Formula & Symmetry & experimental value & Theory & Formation energy from the elements [eV/atom] \\
\hline
CdSe & P63/mmc & CdSe (α, P63mc): formation enthalpy = -146.2 kJ/mol (298.15 K, vapour pressure) & LDA & -0.41 \\